{"formula": "AuAgCuIn₃", "sg": "C2/m", "xc": "MACE-MPA-0 (machine-learned potential)", "remark": "without LO-TO splitting", "highest Γ-point phonon frequency [cm^-1]": 180}
{"formula": "Sr2Sc2O5", "sg": "C2/m", "case": "(010) surface, 4.1 Å film", "xc": "BLYP", "remark": "doubtful: it includes the strain energy of another functional's geometry", "surface energy γ [J m-2]": 0.90}
{"formula": "Be2Ge2PSbAs2", "sg": "C2", "xc": "PBEsol", "transverse acoustic velocity vT in polycrystalline form [km s⁻¹]": 3.267, "Debye temperature from elastic wave velocities [K]": 394.9}
{"formula": "Li2WO4-IV", "sg": "C2/c", "case": "(001) surface, 12.5 Å film", "xc": "vdW-DF-C09", "calculated Eg^dir [eV]": 3.920}
{"formula": "Ti₂GaC MAX phase (101̄0) surface", "sg": "P6₃/mmc", "case": "10.5 Å slab", "xc": "r2SCAN", "calculated band gap [eV]": 0.00}
{"formula": "SrV2O6", "sg": "C2/m", "case": "(010) surface, 5.4 Å film", "xc": "HISS+SOC", "calculated band gap [eV]": 4.40}
{"formula": "MgCdZnO3", "sg": "P-4m2", "case": "neutral Zn-on-Mg antisite, 48-atom cell, from the pure elements", "xc": "PBEsol", "defect formation energy [eV]": 2.37}
{"formula": "ordered SrSe₀.₈Te₀.₂ (001) surface", "sg": "I4/m", "case": "6.3 Å slab", "xc": "HSEsol", "calculated band gap [eV]": 3.18}
{"formula": "Co₃Al₂B₂ (100) surface", "sg": "Cmmm", "case": "5.8 Å slab", "xc": "vdW-DF-C09", "remark": "doubtful: it includes the strain energy of another functional's geometry", "surface energy γ [J m-2]": 3.22}
{"formula": "Hf₄Ta₄Te₃Se", "sg": "I4mm", "xc": "r2SCAN-L", "calculated band gap [eV]": 0.00}
{"formula": "Cu2CdGeS3Se", "sg": "Cm", "case": "(010) surface, 11.7 Å film", "xc": "r2SCAN", "calculated band gap [eV]": 1.13}
{"formula": "K₂PdS₂ (100) surface", "sg": "Immm", "case": "10.8 Å slab", "xc": "optB88-vdW", "EA [eV]": 2.84}
{"formula": "chalcopyrite CdGeP₂", "case": "Fe substitutional on Cd, 1 in every 8 substituted", "lab value": "undoped CdGeP2 (chalcopyrite, I-42d): band gap = 1.72 eV", "xc": "PBEsol+U", "calculated largest gap near EF [eV]": 0.654, "calculated highest occupied to lowest unoccupied eigenvalue gap [eV]": 0.654}
{"formula": "MgRh₂Bi₄ (101̄1) surface", "sg": "R3̄m", "case": "7.7 Å slab", "xc": "r2SCAN", "surface energy γ [J m-2]": 0.66}
{"formula": "Nb₄Ru₅Co", "sg": "C2/m", "xc": "PET-OMat-S (machine-learned potential)", "volume per atom [Å^3/atom]": 15.4}
{"formula": "Fe₃Co₂Pd (110) surface", "sg": "P4/mmm", "case": "7.7 Å slab", "xc": "r2SCAN+rVV10", "surface energy γ [J m-2]": 2.61}
{"formula": "Y₂ScN₃ (112̄0) surface", "sg": "P3̄m1", "case": "8.4 Å slab", "xc": "r2SCAN", "ionization energy [eV]": 2.82}
{"formula": "LaRh₄Sn₆ (001) surface", "sg": "I4̄2m", "case": "14.4 Å slab", "xc": "r2SCAN", "average DOS within approximately ±0.2 eV of the Fermi level [states/eV per atom]": 0.516}
{"formula": "SrPd₂Ga", "sg": "P6₃/mmc", "case": "neutral interstitial H atom, pure-element reservoirs, 32-atom supercell", "xc": "HSE06", "remark": "doubtful: it includes the strain energy of another functional's geometry", "defect formation energy [eV]": -0.43}
{"formula": "wurtzite-stannite Cu₂HgSiS₄", "case": "Zr substitutional on Hg, 1 in every 4 substituted", "xc": "r2SCAN+D3(BJ)-ATM", "remark": "doubtful: it includes the strain energy of another functional's geometry", "ΔE_sub [eV]": -1.66}
{"formula": "TaCo (110) surface", "sg": "Cmcm", "case": "12.7 Å slab", "xc": "r2SCAN", "workfunction [eV]": 4.15}
{"formula": "V₄Cr (101̄1) surface", "sg": "R3̄m", "case": "10.3 Å slab", "xc": "LDA", "remark": "doubtful: it includes the strain energy of another functional's geometry", "surface energy γ [J m-2]": 3.26}
{"formula": "SrCa₃Pd₄Ag₄", "sg": "Pmm2", "xc": "r2SCAN", "mass density [g/cm3]": 7.175, "mean nearest-neighbor separation [angstrom]": 2.908, "unit cell dimension a [angstrom]": 5.492, "lattice parameter b [angstrom]": 5.717, "c [angstrom]": 7.850, "average bond length from Ca to its 16 closest atoms [angstrom]": 3.305}
{"formula": "RuPt₅Pd₄ (110) surface", "sg": "P4/mmm", "case": "5.8 Å slab", "xc": "r2SCAN", "average DOS within approximately ±0.2 eV of the Fermi level [states/eV per atom]": 1.522}